Simulation summary

formula & space group & functional & magnetization M [μ_B/atom] \\
\hline
CsHf5Nb3Zn2Bi4 & No. 25 & r2SCAN+rVV10 & 0.00 \\